DFT results

According to HSE06-D3//r2SCAN+rVV10, XeF$_{2}$ on bare beta-Si$_{3}$N$_{4}$(0001) (coverage 0.67 per nm², reacted: split into Xe (on Si) and 2 × F (on Si), 2 Xe-F bonds opened) (remark: not checked against measurements; the surface is metastable, as it has a lower form) has a reactive chemisorption energy, gas-phase reference (negative = exothermic) of -7.62 eV.
At the rev-vdW-DF2//r2SCAN+rVV10 level, HBr on GaAs(110) with every top Ga capped by one OH and every top As capped by one H (coverage 0.74 per nm², reacted: split into Br (on Ga) and H (on O), 1 Br-H bond opened) (remark: not checked against measurements; the surface is metastable, as it has a lower form; other products may be lower) shows a reactive chemisorption energy, gas-phase reference (negative = exothermic) of -1.29 eV.